Compound; Symmetry; Case; Method; Calculated bandgap [eV]
WSn₃O₈; Pmmm; +0.5% biaxial strain in the (100) plane; PBEsol; 0.00